DFT results

crystal, case, method, remark, result
clean MgO(100), "ordered monolayer of the thiol C6H6S (R-SH → RS* + H*, R = phenyl, H* on a surface anion), grafting density 3.25 molecules/nm², 2 per simulation cell", rev-vdW-DF2, "protons moved, so the layer isn't quite the equation's product", average number of bonds to the surface 1 per molecule; mean bond length between adsorbate S and surface Mg 2.88 Å
clean AlN(10-10), "ordered monolayer of the carboxylic acid C3H6O2 (R-COOH → RCOO* + H*, R = ethyl, H* on a surface anion), grafting density 2.59 molecules/nm², 2 per simulation cell", rev-vdW-DF2, -, average number of bonds to the surface 2 per molecule; mean bond length between adsorbate O and surface Al 1.88 Å